formula; case; theory; remark; E_TS relative to neutral site + H₂(g) [eV]
a regular Si-O bond near the interface of monoclinic HfO2(001) on amorphous SiO2; 0.6 Å into the amorphous SiO2 from interface 1, total charge 0, reaction: Si-O + H2 → Si-H + H-O; r²SCAN+rVV10; "one path at one site in one model; the bonds that change differ from those named; may include a change elsewhere in the stack; more than one step, with one saddle converged; not checked against measurements"; 2.17